r2SCAN gives a neutral interstitial N atom in CrNi₁₄Cu (P4/mmm, No. 123) (32-atom cell) a maximum host-atom displacement of 0.143 angstrom.
PBEsol predicts that K₄NaAt₅(112̄0) (R3̄m, No. 166) (7.5 Å film) has a calculated Eg^dir of 2.627 eV.
rMS-RPBEl gives In₅SnSe₆ (Cm, No. 8) (middle pair) a density of states within about 0.4 eV of the Fermi energy of 0.093 states/eV per atom.
HSE06 predicts that a substitutional N impurity at the O site (3-fold site) in EuTaO₄ (C2/c, No. 15) (1 in 16) has an energy of substitution of 5.45 eV.